Calculated properties

* Ti2MoCrB8 in R3m: r²SCAN volume 9 Å³ per atom
* LiMgAlP2 in F-43m: r2SCANh theoretical band gap 2.2 eV
* MoAgSi2 in P4/nmm: r²SCAN volume 14 Å³ per atom
* SrSn3Se4 (100) surface in Pm-3m: r2SCAN+rVV10 surface energy 0.4 J/m²
* CaYCuO3 in Pbcm: r²SCAN volume 15 Å³ per atom
* Ca2Fe3IrGe4 in P1: r²SCAN formation energy -0.4 eV per atom
* YNiNbO5 in P-1: r2SCAN+U volume 12 Å³ per atom
* Nb2FeC in R-3m: GGA-PBEsol volume 13 Å³ per atom
* Cu2ZnMn(AsO4)2 in C2/m: r²SCAN volume 11 Å³ per atom
* K2MnV2O7 in P-421m: r2SCAN+U bulk modulus 39 GPa
* Ca3MoO5 in P-1: r²SCAN volume 13 Å³ per atom
* Zn3BN3 in P6_3/mmc: r²SCAN volume 12 Å³ per atom
* Be3WN4 in P63mc: HSE theoretical least direct gap 4.47 eV
* BaIn2Ge2As2 in R-3m: r2SCAN+rVV10 magnetic moment 0.0 μB per atom
* Mo5O14Cl2 in P2_1: r2SCAN+rVV10 formation energy -2.0 eV per atom
* Ni3GeO5 in R-3m: r2SCAN+U theoretical band gap 2.9 eV